MgGaAlSeSTe$_{2}$ in P1 | WC (remark: doubtful: it includes the strain energy of another functional's geometry) | formation energy referenced to the P1 phases of MgGaAlSe$_{2}$Te$_{2}$ and MgGaAlS$_{2}$Te$_{2}$ 0.590 meV per atom